Simulation summary

r2SCAN+rVV10 gives SiF4 on hydroxyl-covered wurtzite ZnO(0001), bridging OH density 5.6 nm⁻² (coverage 0.92 per nm², intact) (remark: the slab has an unscreened polarization field; a bond of the surface opens) a deformation energy of the surface of 1.18 eV, a deformation energy of the adsorbate of 3.11 eV, an interaction energy of the deformed adsorbate and surface of -6.19 eV, a nonlocal dispersion term of the adsorption energy of -0.32 eV, a zero-point energy change on adsorption of 0.02 eV and a highest harmonic wavenumber of the adsorbate of 921 cm-1.
HSE06 ΔSCF on r2SCAN+rVV10 geometries predicts that a C atom (in CH3; bonded to 3 H, and to Si of the surface) of reacted AlMe3 (split into C2H7AlO (with OH from the slab, with no bond to the surface) and CH3 (on Si)) on dimer-reconstructed Si0.5Ge0.5(100) bearing OH on Si and H on Ge in all dimers, in an alternating left-right pattern along the row (coverage 0.82 per nm²) (remark: not checked against measurements; one random arrangement of the alloy; other products may be lower) has a core-level C 1s binding-energy shift (relative to C bonded to 3 H and Al in gaseous AlMe3) of -0.91 eV.